First-principles data

Compound & Symmetry & Case & Theory & Result \\
\hline
ordered Y$_2$Se$_{0.5}$S$_{0.5}$Te$_2$ & Imm2, #44 & - & r2SCAN & lattice parameter a 4.530 angstrom; b lattice parameter 19.60 angstrom; c 7.861 angstrom \\
Bi$_{2}$OS$_{2}$ & - & $\mathrm{Zn_{Bi}}$ defect (4-fold site) in a sheet, 1 in every 8 substituted & PBEsol & lattice parameter a 3.876 angstrom; out-of-plane distance between the outermost atoms 11.39 angstrom; avg. dopant–NN distance (4 neighbors) 2.075 angstrom; change in the in-plane area per atom -1.996 % \\